Computed values

When the (100) facet of BaO6Ru2 [Pbam] (9.0 Å thick film) is calculated with DFT-PBEsol, the density of states within about 0.2 eV of the Fermi level is 0.537 states/eV per atom.
When CaRb2SSe3Zn2 [Cm] is calculated with DFT-HSE06, the shear modulus (Hill average) is 15.79 GPa, the Young's modulus (Hill average) is 39.39 GPa, the energy of mixing from Rb2CaZn2Se4 and Rb2CaZn2S4 in the C2/m structure is 9.521 meV/atom, the Poisson's ratio (Hill average) is 0.248, the longitudinal speed of sound in a polycrystal is 3.413 km/s and the transverse speed of sound in a polycrystal is 1.976 km/s.
We ran DFT-PBEsol on the (001) facet of IrLaO4 [P21/c] (11.1 Å thick film) and found that its density of states within about 0.2 eV of the Fermi level is 0.543 states/eV per atom.
When Ta on the Hf site (Ta_Hf) in Hf2Si [I4/mcm] (1/16 substitution) is calculated with DFT-HSE06, the substitution energy is 0.20 eV.